Simulation summary

Compound, Space group, Case, Functional, IP [eV]
(1 0 0) monoclinic Li4P2O8·4H2O surface, P21/c, "terminated by H over LiO, from the bulk band edges", HSE06, 7.0
(1 0 3) tetragonal Cu2BeSnSe4 surface, I-4, "terminated by Se over Be, from the bulk band edges", r²SCAN, 5.5